First-principles data

Formula  Space group  Case  Functional  Remark  Result
NiSi  Pnma  MnP-type structure, axes b < a < c, in hydrostatic tension  RPBE  not checked against measurements; not well converged with the k-mesh, so an early peak may not be real; in r2SCAN an instability sets in before the peak  ideal hydrostatic tensile strength (first maximum of the true stress) 22.2 GPa; average engineering linear strain at the stress maximum 11 %
ruthenium monosilicide  Pm-3m  under hydrostatic tension  DFT (r2SCAN)  not checked against measurements; in r2SCAN an instability sets in before the peak  ideal hydrostatic tensile strength (first maximum of the true stress) 41.4 GPa; average engineering linear strain at the stress maximum 14 %; ideal strength normalized by the triaxial modulus 3B 0.050
Ru  Fm-3m  in hydrostatic tension  RPBE  not checked against measurements; in r2SCAN an instability sets in before the peak  ideal hydrostatic tensile strength (first maximum of the true stress) 41.8 GPa; average engineering linear strain at the stress maximum 14 %